DFT results

DFT-PBEsol run on monoclinic HfZr2Nb3N6 (Pm), neutral H interstitial defect (H_i), 24-atom cell, from the pure elements finished: ΔEf = 0.5 eV
DFT (LDA) run on orthorhombic RhPtO4 (Cmmm) finished: mean density of states in a window of roughly ±0.4 eV centred on EF = 0.631 states/eV per atom
revPBE+D3(BJ) run on trigonal CaAl2Ge2(11-20) (P-3m1), 8.4 Å film finished: E_vac − E_CBM = 3.4 eV
DFT (r2SCAN) run on monoclinic Ti6CN5 (C2/m), O substituting for N (O_N) (site 3 of 3), 10% O finished: mean density of states in a window of roughly ±0.4 eV centred on EF = 0.381 states/eV per atom